First-principles data

Formula  Space group  Case  Functional  Remark  Result
NbCo2Al6  Fmmm  -  MACE-MPA-0 (machine-learned potential)  -  isotropic shear modulus μ (Hill approximation) 44.06 GPa; Young's modulus (Voigt–Reuss–Hill average) 119.4 GPa; Poisson's ratio from the Hill-averaged bulk and shear moduli 0.355; polycrystalline longitudinal sound velocity 6.339 km/s; polycrystalline shear wave velocity 3.005 km/s; elastic Debye temperature θD 416.7 K
Bi5As4Te  No. 71  -  rSCAN  doubtful: it includes the strain energy of another functional's geometry  ΔEf 0.01 eV atom⁻¹
V12Cr2SiGe  No. 202  -  PET-OMat-S (machine-learned potential)  -  ΔEf -0.21 eV atom⁻¹
SeBr3  No. 8  lattice fixed to that of TeBr3  rev-vdW-DF2  doubtful  harmonic average of the effective mass of holes over crystal directions 2.347 m_e
MnCoLi2  No. 123  -  PBEsol  -  net spin moment 0.98 μ_B/atom
Na2TlNbO4  I-42m  -1% biaxial strain in the (110) plane  LDA  -  conduction-band effective mass 0.62 m_e
C2H7N3O2  No. 2  pressure: 4 GPa  r2SCAN+D3(BJ)  -  ΔV/V0 -11.13 %
La2Sc3LuO9  No. 156  -  SevenNet-0 (machine-learned potential)  -  ΔEf -3.40 eV atom⁻¹
BaAlBr6  No. 225  pressure: 3 GPa  PBEsol  -  density of states N(E) averaged over approximately EF ± 0.2 eV 1.071 states/eV per atom
Ag2Li2TiS4  No. 8  -  MS-B86bl  doubtful: it includes the strain energy of another functional's geometry  energy per atom referenced to the I-42m atomic arrangement -26.44 meV atom⁻¹
CoPt7  No. 225  moments aligned ferromagnetically  HSE06  -  calculated Eg 0.00 eV
Zn6Hg2S6TeSe  Imm2  +0.8% biaxial strain in the (001) plane  PBEsol  -  conduction-band effective mass 0.09 m_e
MnIr2In4  No. 166  -  r2SCAN  not the ground state  polycrystalline shear wave velocity 1.787 km/s; elastic Debye temperature θD 225.4 K
PbMg2Zn2SeTe4  No. 8  -  r2SCAN  -  mean distance between the lead site and the 4 closest atoms 3.176 Å
Fe6CoPt2Rh  No. 99  -  SevenNet-0 (machine-learned potential)  -  bulk modulus 55 GPa
Ta5W4Mo  P4/mmm  +3% uniaxial strain along [110]  HSE06  -  density of states N(E) averaged over approximately EF ± 0.2 eV 0.578 states/eV per atom; strain energy 8.431 meV atom⁻¹; uniaxial stress (+ tensile, − compressive) 5.434 GPa
RbLiHgSe2  No. 119  -  LDA  -  elastic constant C13 24.71 GPa; elastic constant C33 52.74 GPa; elastic constant C44 16.70 GPa; Poisson's ratio from the Hill-averaged bulk and shear moduli 0.288; polycrystalline longitudinal sound velocity 3.159 km/s; polycrystalline shear wave velocity 1.725 km/s
Ti5Mg2  No. 12  -  EAM (force field)  -  volume 19.1 Å^3/atom
cubic perovskite barium bismuthate  -  pressure: 8 GPa  PBEsol  -  R at 589 nm 2.028 %; index of refraction at 589 nm 1.322; optical extinction coefficient at a wavelength of 589 nm 0.074; index of refraction at 193 nm 2.366; optical extinction coefficient at a wavelength of 193 nm 1.053
Sr2TeSe2  I4/mmm  -  rMS-RPBEl  -  volume 32.4 Å^3/atom
Zr4S2Se5Te  No. 156  -0.75% isotropic strain within the (0001) plane  sX-LDA  -  density of states N(E) averaged over approximately EF ± 0.4 eV 0.172 states/eV per atom
LaRu2Ge  No. 63  -  PBEsol  -  ΔEf -0.42 eV atom⁻¹
ScMn2Ge4  No. 139  -  r2SCAN+rVV10  -  ΔEf -0.18 eV atom⁻¹
gallium antimonate (GaSbO4)  No. 12  +2.25% [010]/[001] shear strain  r2SCAN  -  strain energy 1.067 meV atom⁻¹; shearing stress 1.167 GPa